Calculated properties

Task: estimate the rev-vdW-DF2 result for the band of the antisymmetric Hf-O stretch of O bonded to two Hf (one mode per cell) at the reacting site before the step (O)2HfCl2* + H2O → (O)2HfCl(OH)* + HCl (earlier: HfCl4 binds at O-H and loses Cl as HCl, then the grafted group loses Cl as HCl to another O-H) on OH-covered monoclinic HfO2(-111) (2.3 terminal OH nm⁻², 2.3 bridging OH nm⁻²) (in-plane cell area of 1.3 nm²).
Answer: average bond length for the stretching mode 1.930 Å

Q: What does r2SCAN on HSE06 geometries give for a hydrogen–fluorine defect pair (H_i–F_O) in zircon (ZrSiO4) (charge +1, spin 1/2, about C1 symmetry, nucleus: O with 1 Si at 1.61 Å and 2 Zr at 2.12 to 2.20 Å, 2.12 Å from the atom with the most spin) (remark: this charge is never the stable one; in a test radical the isotropic part was over 25% off the all-electron value)?
A: The ¹⁷O Fermi contact term is 1.78 MHz and the A_dip(¹⁷O) (A∥ = A_iso + 2A_dip) is -2.29 MHz.

Task: estimate the r²SCAN result for monoclinic (P21/c) ZrO2 with Ga on 3.12% of the cation sites and V on 3.12% of the cation sites (stress-free, one quasi-random Zr30GaVO64 cell).
Answer: tr(ε^S)/3 (static, relative) 21.1, smallest principal component of the clamped static dielectric tensor 17.2, intermediate principal static κ at fixed strain 21.9 and largest principal low-frequency dielectric constant, clamped (fixed strain) 24.2

Q: What does r²SCAN give for interstitial gallium (Ga_i) in cubic hafnium monocarbide (HfC) in No. 225?
A: The q_Bader(Ga) is 0.72 e, the Ga site moment, m(Ga) is 0 Bohr magnetons, the V_rel is 19.4 Å^3, the closest Ga-C contact is 2.01 Å and the closest Ga-Hf contact is 2.36 Å.

Task: estimate the r2SCAN+rVV10 result for the reaction Si-O + CH3OH → Si-OCH3 + H-O of one molecule with one Si-O bond in amorphous La2Si2O7 (at one 1.64 Å bond picked as typical, with the attacked Si bonded to 4 O, and the leaving O to 1 Si and 2 La at angles of 86° and 165° to the bond) (remark: a learned potential made the glass; other bonds change too; the molecule splits at another bond first).
Answer: ZPVE contribution to the reaction energy ΔEr (w.r.t. the gas-phase reactant and guest-free glass) 0.11 eV

Task: estimate the DD-PBE0 on r2SCAN geometries result for Ta interstitial in carbon-doped oxide (SiCOH) with CH3:Si = 2:3 (q = 0 e, averaged over the simulation cells) (remark: not checked against measurements; the glass is a bond-switching model; charge or spin leaves the guest in some cells; a saddle is unconfirmed; a lower path may be missing; an electronic state is unsure).
Answer: overall barrier to travel 10 Å from the most stable position 5.78 eV

Q: What does r2SCAN with half a core hole give for the mean spectrum of 64 random O atoms in a-InGaZnO (In:Ga:Zn = 2:2:1) (pristine structure, 1 eV smearing, energy scale set by matching the ZnO peak to experiment) (remark: not checked against measurements; a learned potential made the glass)?
A: The absolute height of the 1st of 2 peaks in the oxygen K-edge absorption spectrum is 0.91 Mb and the absolute height of the 2nd of 2 peaks in the oxygen K-edge absorption spectrum is 0.95 Mb.

Task: estimate the LAK on r2SCAN+rVV10 geometries result for R3m γ-InSe with 3.12% Zn_In (Zn concentration 5.3×10²⁰ cm⁻³) (bulk layered host, neutral dopants in periodic supercell geometry at the site neighboring 3 Se and 1 In (bottom half of the layer in z), lattice held at undoped r2SCAN+rVV10 values, site sym. 3m, w/o SOC) (remark: the same calculation in HSE06 missed its lab check; another form is close in energy, and other methods may prefer it).
Answer: blue shift of the absorption edge 0.519 eV, hole Drude effective mass 0.576 m0 and unscreened free-carrier plasma energy 1.13 eV